Calculated properties

* Mg5TaIr6 (Immm): DFT (r2SCAN) computed bandgap energy 0.00 eV
* CsRb2IrCl6 (Pmmn): r²SCAN+rVV10 computed smallest same-k valence-to-conduction gap with SOC 2.15 eV
* Fe2Pd6B (Fm-3m): DFT (r2SCAN) mean Fe Bader volume 11.8 Å3, mean Pd Bader volume 16.1 Å3, mean B Bader volume 5.3 Å3
* Ir₂MgSr₃O₉ (P3̄m1, trigonal): DFT (r2SCAN) (remark: metallic, and in good metals electrons carry most of the heat) Pugh ratio (K/G) 1.90, v_l 6.08 km/s, shear wave velocity 3.38 km/s, mean sound speed 3.77 km/s, Debye temperature 486 K, κ_min 1.3 W m-1 K-1
* SrTlBr₂Cl (Cmcm, orthorhombic): r²SCAN+rVV10 distance to the convex hull 51 meV/atom, energy of cohesion 3.67 eV per atom, ρ 4.89 g/cm³, formation energy with SOC -1.920 eV per atom
* Ir₂Y₃La₂ (C2/m, monoclinic): DFT (r2SCAN) enthalpy of formation -0.62 eV per atom
* Y3Mg2Zr2 (Cmmm): DFT (r2SCAN) shortest Zr–Zr bond length 2.77 Å, nearest-neighbour bond length d(Y–Zr) 3.29 Å, shortest Mg–Mg bond length 3.35 Å, shortest Y–Y bond length 3.35 Å
* V₄Sc₂Si₃C₃ (C2/c, monoclinic): DFT (r2SCAN) volume per atom 12.3 Å^3/atom
* IrCuCa₂N₂ (Pmmm, orthorhombic): DFT (r2SCAN) bulk modulus B 115 GPa
* C₅H₅CdIN₆O (P2₁/c, monoclinic): r²SCAN+rVV10 V_zz at the I nucleus 30.0 ×10²¹ V/m², EFG asymmetry parameter η at the I site 0.27, I quadrupolar coupling magnitude 499 MHz, highest-frequency I NQR line 148 MHz
* Sc2TiPt2In3 (Amm2): DFT (r2SCAN) abs. cross section per particle volume (small sphere in water, 400–700 nm) 15 μm²/μm³, abs. cross section per particle volume (small sphere in water, 700–1350 nm) 3.9 μm²/μm³
* Lu₂Sr₃O₆ (I4/mmm, tetragonal): DFT (r2SCAN) n-type DOS effective mass 0.42 m_0, N_c at room temperature 6.8e+18 per cm³, splitting between the lowest and second-lowest conduction bands 1.13 eV, m_h* 2.0 m_0, valence-band density-of-states effective mass 5.9 m_0, valence band effective density of states N_v at room temperature 3.6e+20 per cm³
* Hg₂K (Imma, orthorhombic): DFT (r2SCAN) stiffness coefficient c44 7.8 GPa, stiffness coefficient c55 6.9 GPa, stiffness coefficient c66 7.3 GPa
* VSc₂Te₄ (Cm, monoclinic): r²SCAN+rVV10 shifted to the HSE06 gap computed absorption edge offset above E_g 0.10 eV, E_onset (direct absorption, α = 10/μm) 1.50 eV, coefficient of direct absorption for 589 nm light 26 per μm, ideal solar cell efficiency η (thickness L = 0.5 μm, direct absorption) 27.5 %
* Au₃TaPo₄ (P4̄3m, cubic): r²SCAN shifted to the HSE06 gap with spin–orbit coupling coefficient of direct absorption for 589 nm light 32 per μm, ideal solar cell efficiency η (thickness L = 0.5 μm, direct absorption) 17.8 %
* Pt₈Ni₂Co (C2/m, monoclinic): DFT (r2SCAN) nearest-neighbour bond length d(Ni–Pt) 2.63 Å, nearest-neighbour bond length d(Co–Pt) 2.68 Å